When an O atom (bonded to 4 In; 3.71 Å from the defect) at an O vacancy (charge 0; the missing O was bonded to 1 In and 2 Ga; nearest metals Ga at 1.5 Å, In at 1.7 Å, Ga at 2.9 Å, In at 3.0 Å and Zn at 3.2 Å) in a-InGaZnO (In:Ga:Zn = 4:2:3) is calculated with HSE06 on r2SCAN geometries (remark: such values missed their lab check; a learned potential made the glass), the NQCC C_Q for ¹⁷O is -2.48 MHz.

We ran r2SCAN molecular dynamics on one impact of a neutral 56 eV Ar atom on graphite(0001) surface (normal impact on a slab at 0 K, aimed 0.1 Å off center in the widest gap between top atoms, with top C atoms 1.32 and 1.36 Å off the incident axis, signed depth from the topmost host atom, negative outward) (remark: one trajectory, not a mean) and found that its projectile depth at 37.3 fs is 0.17 angstrom, its projectile depth at 78.1 fs is -0.04 angstrom, its projectile depth at 105.5 fs is -1.20 angstrom, its projectile depth at 116.1 fs is -1.76 angstrom, its projectile depth at 127 fs is -2.34 angstrom and its projectile depth at 148.8 fs is -3.54 angstrom.

When the gas-phase reaction Zn(OtBu)2 → Zn(OtBu) + OtBu is calculated with PBE0-D3(BJ), the Zn-O bond length to the leaving ligand in the reactant is 1.758 angstrom, the Σ(Wiberg-Mayer bond orders) to the leaving ligand is 0.48, the relaxed bond stiffness (inverse compliance) of the bond being cleaved is 356 N/m, the Q$_{Bader}$(L), L = leaving ligand, reactant geometry is -0.61 e and the D$_e$ to unrelaxed fragments is 359 kJ mol⁻¹.

We ran r2SCAN+rVV10 on a surface Ru atom (bonded to 9 Ru, and to Ru of the adsorbate; level with the adsorbate-free surface's top heavy atom; one of 3 alike) beside the adsorbed product of the step RuCp2 → Ru(C5H5)* + C5H5* on pristine Ru(0001) (areal coverage of 0.99 per square nanometer) (remark: the product may have lower forms) and found that its smallest bond length d(Ru–Ru) is 2.56 angstrom, its maximum Ru–Ru bond length is 2.94 angstrom and its d(Ru–Ru) to the adsorbate is 2.42 angstrom.

When gaseous ReO3F (name: fluorotrioxorhenium) is calculated with ωB97M-V//ωB97X-D3(BJ), the O 2p character of the orbital vacated on vertical ionization is 98 % and the root-mean-square orbital radius r$_{rms}$ of the electron removed by vertical ionization is 1.6 angstrom.

We ran detailed balance with unit sticking on optB88-vdW//rev-vdW-DF2 on Ir(Me-amd)(CO)2 adsorbed on Si-terminated IrSi(011) (axes b < a < c) (Me-amd: N,N'-dimethylacetamidinate) (remark: the same calculation in rev-vdW-DF2 missed its lab check on binding energies) and found that its base-10 logarithm of the desorption rate constant in s⁻¹ at 200 °C is -14.6, its base-10 logarithm of the desorption rate constant in s⁻¹ at 300 °C is -8.4 and its base-10 logarithm of the desorption rate constant in s⁻¹ at 400 °C is -4.0.

When tricarbonyl(trimethylenemethane)ruthenium adsorbed on a full inhibitor layer of pivalic acid (bound by tBuCOOH + OH* → C5H9O2* + H2O; 0.7 per nm²) on methyl-terminated amorphous SiO$_2$ with residual OH (2.8 Si-CH$_3$ and 1.4 OH per nm²), a model of SiOCH (lateral cell area: 1.45 nm²) is calculated with ωB97M-V//r2SCAN+rVV10 (remark: not checked against measurements; one patch of a glass that a learned potential made; the slab may have a lower form), the molecular adsorption energy (negative if bound) is -0.59 eV.

We ran PBE0-D3(BJ)//ωB97X-D3(BJ) on the gas-phase dissociative electron attachment e⁻ + MgCp(SMe) → Mg(SMe) + Cp⁻ (remark: not checked against measurements) and found that its 0 K thermochemical threshold energy is 1.70 eV.

We ran scalar-relativistic PBE0 on an isolated pair of neutral Se and Bi atoms (lowest electronic state found, head-on collision, by centre-of-mass energy) (remark: not checked against measurements; lacks spin-orbit coupling, which matters here) and found that its classical turning point at 1 eV is 1.944 angstrom, its classical turning point at 3 eV is 1.871 angstrom, its classical turning point at 10 eV is 1.711 angstrom, its classical turning point at 30 eV is 1.493 angstrom and its classical turning point at 100 eV is 1.209 angstrom.

We ran RPBE on rescaled PBEsol geometries on the A step (close-packed, with a square microfacet) on the (111) surface of Ir (space group Fm-3m) (unreconstructed, one layer high) (remark: the same calculation in r2SCAN+rVV10 missed its lab check) and found that its ratio of this step's formation energy per length to that of the close-packed B-type step with a triangular microfacet is 1.16 and its step formation energy β per unit length extrapolated to infinite terrace width from 6.3–13.3 Å wide terraces is 213.7 meV/Å.

We ran scalar-relativistic PBE0 on an isolated pair of neutral As and Re atoms (lowest electronic state found, relative to the separate atoms) (remark: not checked against measurements; lacks spin-orbit coupling, which matters here) and found that its E$_{int}$ at R = 1.6 Å is 9.335 eV, its E$_{int}$ at R = 1.8 Å is 0.852 eV, its E$_{int}$ at R = 2 Å is -2.039 eV and its E$_{int}$ at R = 2.2 Å is -2.530 eV.

We ran rev-vdW-DF2 on an adlayer of atomic Si on Si/Ti-terminated Ti5Si3(0001) (1.44 nm² cell) (remark: at best metastable in rev-vdW-DF2; the program warned about an electronic state) and found that its WF at 19.4 per nm² is 4.70 eV and its mean Bader charge per adsorbate at 19.4 per nm² is -0.15 e.

When an O vacancy near the Al$_2$O$_3$/Ga-terminated GaAs(001) interface (0.1 Å into the amorphous Al2O3 from interface 1, the upper cation-terminated (001) face of GaAs against Al2O3, total charge 0, reaction: the O vacancy + H2 → 2 H on its cations) is calculated with DFT-HSE06 (remark: one path at one site in one model; not checked against measurements), the activation barrier in the forward direction is 0.30 eV, the activation energy for the reverse reaction, E$_a$,r is 1.40 eV and the reaction energy, ΔE is -1.10 eV.

We ran RPBE//rev-vdW-DF2 on the (11-21) surface of NbSi2 (space group P6422) (outer planes as cut: NbSi2/Si/NbSi/Si at depths of 0.0/0.3/0.4/1.8 Å) (remark: not checked against measurements) and found that its specific surface energy is 2.30 J m⁻².

We ran rev-vdW-DF2//r2SCAN+rVV10 on the reaction Mo(NtBu)2(NMe2)2 → Mo(NtBu)2(NMe2)* + NMe2* (Mo(NtBu)2(NMe2)2 = bis(tert-butylimido)bis(dimethylamido)molybdenum) at a full inhibitor layer of (dimethylamino)trimethylsilane (bound by SiMe3(NMe2) → SiC5H14N* + ½ H2; 2.0 per nm²) on bare Mo(110) (1.54 nm² cell) (remark: not checked against measurements; a product has no bond to the surface, and might desorb; the inhibitors move aside, over an unknown barrier) and found that its reaction energy from the separated reactants to the adsorbed products is 0.20 eV.

We ran PBEsol on rescaled r2SCAN geometries on a free-standing 0.95 nm thick (111) film of Ag (space group Fm-3m) (4 atomic layers, 300 K, current along [10-1]) (remark: not checked against measurements) and found that its Sharvin conductance per unit width with E$_F$ shifted by -0.2 eV is 11.3 G₀/nm, its Sharvin conductance per unit width with E$_F$ shifted by -0.1 eV is 11.6 G₀/nm, its Sharvin conductance per unit width with E$_F$ shifted by +0.1 eV is 11.5 G₀/nm and its Sharvin conductance per unit width with E$_F$ shifted by +0.2 eV is 11.6 G₀/nm.

When an In atom (with a share of the trapped electrons; neighbours O at 2.08, 2.17, 2.21 and 2.29 Å; nearest metal In at 2.82 Å; 2.67 Å from the defect) at interstitial H (charge -1; as a hydroxyl; nearest metals Zn at 2.4 Å, Ga at 2.5 Å, In at 2.7 Å, In at 2.7 Å and In at 2.7 Å) in a-InGaZnO (In:Ga:Zn = 2:1:3) is calculated with HSE06 ΔSCF on r2SCAN geometries (remark: not checked against measurements; a learned potential made the glass; metals trap two of the electrons, and in HSE06 such forms are almost never as stable as charge +1; includes a lasting rearrangement of the glass; without the cell's charged background, about 0.2 eV higher per unit of positive charge), the indium 3d core-level binding energy minus its mean value in the film without defects is -0.09 eV.

When Ag at the Cu(111)/3C-SiC(111) coincidence interface with Si-terminated SiC (1 solute per 0.72 nm², 13:9 surface unit cell match, twist angle 13.9°, SiC strain -1.4% and -1.4%) is calculated with RPBE (remark: the same calculation in r2SCAN missed its lab check; an idealized interface, with no sites tried inside the SiC; the conductor would break within itself first; includes a transfer of charge that parted faces wouldn't have), the Rice-Wang change in work of separation per solute atom, solute on the SiC fracture surface (negative if embrittling) is -0.62 eV.

When the reaction Al(CH3CH(CH2)CH3)(Me-amd)* → Al(CH3CH(CH2)CH3)* + Me-amd* on Al-terminated θ-CuAl2(001) (Me-amd: N,N'-dimethylacetamidinate) is calculated with harmonic transition-state theory on optB88-vdW//rev-vdW-DF2 (remark: the same calculation in rev-vdW-DF2 missed its lab check on barriers; the saddle has no imaginary mode on a rigid slab; DFT didn't follow the whole path), the log10 of the rate constant of the forward reaction in s⁻¹ at 200 °C is 4.5, the log10 of the rate constant of the forward reaction in s⁻¹ at 300 °C is 5.9, the log10 of the rate constant of the forward reaction in s⁻¹ at 400 °C is 7.0 and the lg(k$_{rev}$/s⁻¹) at 300 °C, site-normalised, unit coverages is 6.6.

When an extra Zr atom in amorphous TiN (relaxed from the largest voids, mean over sites) is calculated with PBEsol on r2SCAN geometries (remark: the same calculation in r2SCAN missed its lab check; a learned potential made the glass; the glass settled further at some sites; single hops understate the barrier to diffusion), the minimum single-hop barrier is 2.42 eV and the saddle-point energy of the lowest-barrier hop relative to bulk Zr is 0.66 eV.

When magnesium on the zinc site paired with a zinc vacancy in wurtzite zinc oxide (charge -1, spin 1/2, about Cs symmetry, nucleus: Zn with 4 O at 1.96 to 1.99 Å, 3.56 Å from the atom with the most spin, mean of 2 alike) is calculated with r2SCAN on HSE06 geometries (remark: the isotropic part lacks core polarization), the isotropic hyperfine coupling constant of ⁶⁷Zn is -1.96 MHz and the axial hyperfine parameter b(⁶⁷Zn) (where A∥ = a + 2b) is 0.00 MHz.

We ran DFT-r2SCAN on copper on the zirconium site in ZrN (zirconium nitride) (space group Fm-3m) (remark: not checked against measurements) and found that its solution energy of Cu relative to bulk Cu and bulk Zr is 3.98 eV.

We ran rev-vdW-DF2//r2SCAN+rVV10 on the reaction 1/2 S2(g) → S(surface) on Cu(110) slab, initially bare, with S surface coverage of 1.4 atoms per square nanometre (lateral cell area of 0.72 nm²) (remark: r2SCAN+rVV10 missed its lab check) and found that its ΔE$_r$ averaged over coverage from 0 to this value is -2.45 eV.

We ran DFT-r2SCAN on oxygen vacancy (V_O) in amorphous indium gallium zinc oxide with In:Ga:Zn = 1:4:1 (sample #5, 174 atoms) (remark: a learned potential made the glass; not checked against measurements) and found that its all-O-site mean energy relative to the global minimum found, q = +2, each site only locally optimized is 1.87 eV and its site-to-site standard deviation of the energy across all O sites, charge state +2, local relaxation only is 0.83 eV.